| compound | space group | functional | formation enthalpy [eV/atom] | measured |
|---|---|---|---|---|
| intermetallic PdPtAu$_2$ | R$\bar{3}$m, #166 | r2SCAN meta-GGA | -0.02 | - |
| EuSi2O5 | C2/c | GGA-PBE | -2.73 | - |
| titanium tantalum boride (TiTaB$_4$) | Cmcm, #63 | r2SCAN meta-GGA | -0.94 | - |
| TlBF4 | C2/c | r2SCAN+rVV10 | -2.84 | - |
| Ti$_2$SbTe$_2$ | P$\bar{3}$m1, #164 | r2SCAN+rVV10 | -0.66 | - |
| lithium iron palladium fluoride (LiFePdF$_6$) | R3, #146 | r2SCAN+U | -2.34 | - |
| USc2Hf2Pt5 | Cmcm | r2SCAN meta-GGA | -1.17 | - |
| high-temperature cubic RbClO$_4$ | - | rev-vdW-DF2 | -0.68 | RbClO4 (Pnma): formation enthalpy = -103.87 kcal/mol (298 K) |
| CuWO$_3$F$_2$ | P2$_1$/m, #11 | r2SCAN meta-GGA | -2.13 | - |
| lithium tungsten oxide (Li$_2$WO$_4$) | C2, #5 | r2SCAN meta-GGA | -2.38 | Li2WO4 (hexagonal, R-3): formation enthalpy = -1603.7 kJ/mol (298 K) |
| thallium scandium fluoride (Tl$_3$ScF$_6$) | P4/mnc, #128 | r2SCAN meta-GGA | -2.85 | - |
| intermetallic Hf$_2$OsIr$_5$ | I4/mmm, #139 | r2SCAN meta-GGA | -0.72 | - |